Calculated properties

r²SCAN gives an O atom (bonded to 1 In and 2 Ga; 3.86 Å from the defect) at an O vacancy with one H 2.4 Å away (charge -1; as H on metal; the missing O was bonded to 3 Ga; the metals nearest to the vacant site are Ga at 1.4 Å, Zn at 2.0 Å, Ga at 2.3 Å, Zn at 3.0 Å and Ga at 3.2 Å) in a-In–Ga–Zn–O with cation ratio In:Ga:Zn = 1:2:1 (remark: such values missed their lab check; a learned potential made the glass; metals trap two of the electrons, and in HSE06 such forms are almost never as stable as charge +1) a quadrupole coupling C_Q of ¹⁷O of 5.74 MHz and a field-gradient asymmetry η of 0.54.

r2SCAN on HSE06 geometries predicts that Li on Ga's site next to interstitial F in wurtzite GaN in P63mc (charge -2, spin 1/2, about Cs symmetry, nucleus: N with 3 Ga at 1.88 to 1.93 Å, with the most spin) has a quadrupole coupling eQVzz/h of ¹⁴N of 3.60 MHz and a net spin on the atom (in its Voronoi cell) of 0.781 electrons.

TASK on r2SCAN geometries predicts that AlP (F-43m) with Be on 1.56% of the Al sites (3.8×10²⁰ cm⁻³) (periodic array of neutral dopants, at the undoped r2SCAN lattice, no spin-orbit coupling) (remark: not checked against measurements) has a shift of the valence band edge on doping (aligned at the host's cores) of 0.071 eV, a spectral weight kept by the valence band edge of 94 %, a share of the valence band edge on Be of 0.8 %, a shift of the conduction band edge on doping (aligned at the host's cores) of 0.042 eV, a spectral weight kept by the conduction band edge of 100 % and a share of the conduction band edge on Be of 0.3 %.

r2SCAN+rVV10 predicts that antipolar o-ZrO2 (Pbca) with 6.25% of cation sites occupied by Ca and 12.5% by Ta (stress-free, one quasi-random Zr26Ta4Ca2O64 cell) has a mean Bader charge of Ta of 3.03 e, a mean Bader charge of Zr of 2.69 e, a mean Bader charge of Ca of 1.58 e and a mean Bader charge of O of -1.33 e.

harmonic transition-state theory on rev-vdW-DF2 predicts that AlH(N(CH3)2)2(ads) → AlH(N(CH3)2)(ads) + N(CH3)2(ads) on RuAl(110) with Al/Ru termination (remark: this method missed its lab check on barriers) has a log10 of the forward rate constant in s⁻¹ (200 °C) of 7.2, a log10 of the forward rate constant in s⁻¹ (300 °C) of 8.5, a log10 of the forward rate constant in s⁻¹ (400 °C) of 9.3, a log10 of the backward rate constant in s⁻¹ (300 °C, per site at unit coverages) of 10.0 and a log10 of the reaction probability per collision from the gas (300 °C) of 0.0.

PBEsol (partly with r2SCAN force constants) + T-matrix and Boltzmann transport gives Zn replacing Si in β-Si3N4 (neutral, 2 unpaired electrons, 1e20 defects/cm³) (remark: the same calculation in r2SCAN missed its lab check; leaves out scattering by the defect's spin or reorientation; this method makes the pure crystal's conductivity far too high; the force constants are rough; sensitive to a small gap between the defect's levels) a mean phonon-defect scattering rate (2 THz) of 7.2 ns⁻¹, a mean phonon-defect scattering rate (3 THz) of 110 ns⁻¹, a mean phonon-defect scattering rate (4 THz) of 290 ns⁻¹, a mean phonon-defect scattering rate (6 THz) of 250 ns⁻¹, a mean phonon-defect scattering rate (8 THz) of 210 ns⁻¹ and a mean phonon-defect scattering rate (12 THz) of 160 ns⁻¹.

transition-state theory with Eckart tunneling on PW6B95-D3(BJ)//ωB97X-D3(BJ) predicts that the gas-phase silylation Cu(hfac)(cod) + SiH4 → Cu(SiH3)(cod) + Hhfac (Hhfac: hexafluoroacetylacetone (enol), cod: 1,5-cyclooctadiene, hfac: hexafluoroacetylacetonate) (remark: not checked against measurements) has a log10 of the rate constant in cm³ molecule⁻¹ s⁻¹ (100 °C, high-pressure limit) of -30.5, a log10 of the rate constant in cm³ molecule⁻¹ s⁻¹ (200 °C, high-pressure limit) of -26.9, a log10 of the rate constant in cm³ molecule⁻¹ s⁻¹ (300 °C, high-pressure limit) of -24.5 and a log10 of the rate constant in cm³ molecule⁻¹ s⁻¹ (400 °C, high-pressure limit) of -22.7.

optB86b-vdW on r2SCAN geometries predicts that Sn replacing Al in Ni2Al3 in P-3m1, trigonal (the lowest of the inequivalent sites) (remark: not checked against measurements) has a solution energy (against bulk Sn and bulk Al) of 0.75 eV.

RPBE on r2SCAN geometries predicts that Os_i migration in HfC in Fm-3m, cubic (remark: not checked against measurements) has a migration barrier (in all three dimensions) of 1.00 eV and a solution energy at the highest saddle (against bulk Os) of 10.09 eV.

rev-vdW-DF2 gives the band of the rock of CH3 bonded to Si (the highest in wavenumber of 4 such; 3 modes per cell) at the reacting site after the step SiMe3Cl → SiMe3* + Cl* on α-Al2O3(0001) surface without adsorbates (1.4 nm² cell) (remark: such values missed their lab check in r2SCAN+rVV10; other bonds also changed, which the equation doesn't show; the product may have lower forms) a harmonic wavenumber (intensity-weighted mean) of 841 cm-1.

LDA gives zinc blende GaN with Li on 8.33% of the cation sites and Ti on 16.7% of the cation sites (stress-free, one quasi-random Ga36Ti8Li4N48 cell) (remark: not checked against measurements) a lattice constant a of 4.475 Å.

r2SCAN+rVV10 predicts that wurtzite-type AlN with strontium substituted on 25% and zirconium on 25% of the cation sites (stress-free, one quasi-random Al24Sr12Zr12N48 cell, uniform polarization reversal through the layered hexagonal structure) has a mean travel of the anions relative to the cations of 1.061 Å and an effective charge of an anion over its travel of -3.06 e.

LAK on r2SCAN geometries predicts that an O atom (bonded to 1 In and 2 Ga; 3.78 Å from the defect) at interstitial H (charge +1; as a hydroxyl; nearest metals Ga at 2.2 Å, Ga at 2.4 Å, Ga at 2.7 Å, Ga at 2.7 Å and Ga at 2.8 Å) in In-Ga-O in the amorphous phase (In:Ga at. ratio 1:2) (remark: such values missed their lab check; a learned potential made the glass; includes a lasting rearrangement of the glass) has a quadrupole coupling C_Q of ¹⁷O of 4.07 MHz.

r2SCAN ΔSCF on r2SCAN+rVV10 geometries gives a surface Hf atom (bonded to 6 O, and to F of the adsorbate; 1.6 Å below the adsorbate-free surface's top heavy atom) beside intact adsorbed CF2 on hydroxylated monoclinic HfO2(-111), with 2.3 terminal OH and 2.3 bridging OH per nm² (coverage 0.76 per nm²) (remark: its lab check passed, but had no case like this; at best metastable, as a reacted form is lower; a bond of the surface opens; less sure for a transition metal in a compound) a core-level Hf 4f7/2 binding-energy shift (relative to the substrate's own line) of 0.36 eV, an initial-state part of the Hf 4f7/2 shift (relative to the substrate's own line) of 0.22 eV and a final-state (screening) part of the Hf 4f7/2 shift (relative to the substrate's own line) of 0.14 eV.

RPBE on r2SCAN geometries predicts that Au on Si's site in NiSi2 in Fm-3m (remark: not checked against measurements) has a solution energy (against bulk Au and bulk Si) of 0.20 eV.

rev-vdW-DF2 gives H abstraction from H2O* to give OH* and H* on Mo(321) bearing 1.2 PhEt per nm² (1.67 nm² cell, PhEt: ethylbenzene) (remark: this method missed its lab check on clean surfaces' barriers; the clean surface's cell may differ in width) an energy of the transition state less that on the clean surface, both relative to the gas of 0.09 eV.

HSE06 gives Sr on Ga's site in β-Ga2O3 in C2/m (on the Ga site with 6 O neighbours at a mean 2.00 Å, net spin 2 μB at charge +1 and 1 μB at charge 0, in a metastable form at charge 0) (remark: the same atoms are lower as another defect; the carrier changes its orbital on the way; the host also self-traps holes; from an extrapolated curve; such barriers missed their lab check, and real ones can be far lower) a classical capture barrier from the configuration-coordinate curves (hole capture at charge 0) of 0.04 eV and a Marcus capture barrier (hole capture at charge 0) of 0.06 eV.

DD-r2SCAN + one-dimensional multiphonon theory with HSE06 coupling predicts that Mg replacing Ti in anatase (TiO2) (net spin 1 μB at charge -1 and 0 μB at charge -2) (remark: one charge is never the lowest (negative U); other routes probably dominate; such values missed their lab check badly, and real capture can be far faster) has a direct multiphonon capture cross-section at 300 K (electron capture at charge -1) of 8.3e-22 cm².

r²SCAN gives O migration by the interstitial mechanism in Ta4N5 in I4/m (at the highest saddle for diffusion in three dimensions, O next to 3 Ta and 4 N, host N displaced off the lattice sites) (remark: rough, from a coarse k-mesh) a relaxation volume of 15.9 Å³.

LAK on r2SCAN geometries gives an O atom (bonded to 2 In and 1 Ga at 1.83 to 2.14 Å) in amorphous In-Ga-Zn oxide (In:Ga:Zn = 3:1:1) (defect-free, quenched sample 6) (remark: such values missed their lab check; a learned potential made the glass) a quadrupole coupling C_Q of ¹⁷O of 3.70 MHz.

PBE0-D3(BJ)//ωB97X-D3(BJ) gives the initial complex formed between RhH2Cl and H2 in the gas phase before protolytic cleavage to RhH3 and HCl (singlet) (remark: not checked against measurements) an enthalpy at 298 K relative to the separated reactants of -107.9 kJ/mol.

r2SCAN+rVV10 predicts that the band of the rock of CH3 bonded to Al and Rh (the lower in wavenumber of 2 such; one mode per cell) at the reacting site after the step AlMe3 → AlMe2* + Me* on adsorbate-free Rh(111) (1.0 nm² cell) (remark: such values missed their lab check in r2SCAN+rVV10; the product may have lower forms) has a harmonic wavenumber of 595 cm-1 and a harmonic wavenumber with D in place of H of 443 cm-1.

LAK on r2SCAN geometries predicts that an O atom (of a hydroxyl; neighbours Ga at 1.86 Å (which has 4 O), Zn at 2.16 Å (4 O), Zn at 2.20 Å (4 O); H at 1.046 Å; 1.05 Å from the defect) at interstitial H (charge -1; as a hydroxyl; nearest metals Ga at 2.3 Å, Zn at 2.4 Å, Zn at 2.6 Å, Zn at 2.7 Å and Zn at 2.9 Å) in Ga-Zn-O in the amorphous phase (Ga:Zn at. ratio 1:1) (remark: such values missed their lab check; a learned potential made the glass; metals trap two of the electrons; the sign means little, as η is near 1) has a quadrupole coupling C_Q of ¹⁷O of 3.69 MHz and a field-gradient asymmetry η of 0.94.

r²SCAN predicts that an O atom (bonded to 1 Ga and 2 Zn; 3.08 Å from the defect) at an O vacancy holding one H (charge +1; as H on metal; the missing O was bonded to 1 Ga and 3 Zn; nearest metals Zn at 1.8 Å, Zn at 1.9 Å, Zn at 2.8 Å, Ga at 3.0 Å and Zn at 3.2 Å) in Ga-Zn-O in the amorphous phase (Ga:Zn at. ratio 1:2) (remark: not checked against measurements; a learned potential made the glass; includes a lasting rearrangement of the glass; without the cell's charged background, about 0.2 eV higher per unit of positive charge; with the core hole its sign may differ) has an initial-state O 1s binding-energy shift (relative to its element's mean in the defect-free film) of -0.64 eV and an initial-state O 1s binding-energy shift (relative to the same atom without the defect) of -0.08 eV.

r²SCAN gives an O atom (bonded to 3 In and 1 Zn; 3.07 Å from the defect) at interstitial H (charge -1; as a hydroxyl; nearest metals In at 2.5 Å, In at 2.5 Å, Zn at 2.9 Å, In at 2.9 Å and Zn at 3.0 Å) in a-In–Ga–Zn–O with cation ratio In:Ga:Zn = 2:1:3 (remark: not checked against measurements; a learned potential made the glass; metals trap two of the electrons, and in HSE06 such forms are almost never as stable as charge +1; includes a lasting rearrangement of the glass; without the cell's charged background, about 0.2 eV higher per unit of positive charge; with the core hole its sign may differ) an initial-state O 1s binding-energy shift (relative to its element's mean in the defect-free film) of -0.24 eV and an initial-state O 1s binding-energy shift (relative to the same atom without the defect) of -0.19 eV.

r²SCAN gives an O atom (bonded to 1 In and 3 Zn; 3.20 Å from the defect) at an O vacancy holding two H (charge 0; as two H on metals; the missing O was bonded to 2 In and 2 Zn; nearest metals Zn at 1.9 Å, In at 2.2 Å, In at 2.5 Å, Zn at 2.7 Å and Zn at 3.6 Å) in In-Zn-O in the amorphous phase (In:Zn at. ratio 1:5) (remark: not checked against measurements; a learned potential made the glass; with the core hole its sign may differ) an initial-state O 1s binding-energy shift (relative to its element's mean in the defect-free film) of 0.35 eV and an initial-state O 1s binding-energy shift (relative to the same atom without the defect) of 0.24 eV.

rev-vdW-DF2 gives the reaction Al(Cp)* → Al* + (Cp)* on Al-terminated D023-ZrAl3(110) (remark: this method missed its lab check) an activation barrier from the adsorbed reactant of 0.61 eV and an energy of the transition state relative to the gas-phase reactant of -1.18 eV.

GGA-PBEsol gives the band of the antisymmetric C-H stretch of CH3 bonded to C (6 modes per cell) at the reacting site after the step Si-H* + Hf(NEtMe)4 → Si-Hf(NEtMe)3* + HNEtMe on Si0.5Ge0.5(100)-(2×1) at 1 ML H coverage (one H on each dimer atom) (1.2 nm² cell) (remark: one random arrangement of the alloy; the product may have lower forms) a harmonic wavenumber (intensity-weighted mean) of 3031 cm-1.

harmonic transition-state theory on rev-vdW-DF2 gives the reaction Si2H6* → 2 SiH3* on Ir(111) precovered with 2.5 Me-amd per nm² (1.61 nm² cell, Me-amd: N,N'-dimethylacetamidinate) (remark: this method missed its lab check on clean surfaces' barriers; it may split as it lands; the path may rise further; only an estimate, as no saddle converged) a log10 of the forward rate constant in s⁻¹ (200 °C) of 5.1, a log10 of the forward rate constant in s⁻¹ (300 °C) of 6.1 and a log10 of the forward rate constant in s⁻¹ (400 °C) of 6.8.

rev-vdW-DF2 gives atomic I adsorbed on Ru(0001) precovered with 1.9 (MeCp) per nm² (1.59 nm² cell) (remark: this method missed its lab check on clean surfaces) an adsorption energy (negative if bound) of -3.67 eV.

LAK on r2SCAN geometries gives an In atom (bonded to 5 O; 3.29 Å from the defect) at an O vacancy holding two H (charge +2; as one H on metal and a hydroxyl; the missing O was bonded to 1 In, 1 Ga and 1 Zn; nearest metals Ga at 1.7 Å, In at 2.3 Å, Zn at 2.4 Å, In at 3.3 Å and Zn at 3.4 Å) in a-In–Ga–Zn–O with cation ratio In:Ga:Zn = 2:1:2 (remark: such values missed their lab check, which had only other elements; a learned potential made the glass) a quadrupole coupling C_Q of ¹¹⁵In of 100 MHz.

LAK on r2SCAN geometries gives an O atom (bonded to 3 In and 1 Ga; 2.71 Å from the defect) at interstitial H (charge +1; as a hydroxyl; nearest metals Ga at 2.3 Å, Ga at 2.5 Å, In at 2.7 Å, In at 2.8 Å and Ga at 3.3 Å) in In-Ga-O in the amorphous phase (In:Ga at. ratio 1:1) (remark: such values missed their lab check; a learned potential made the glass; includes a lasting rearrangement of the glass) a quadrupole coupling C_Q of ¹⁷O of 1.67 MHz.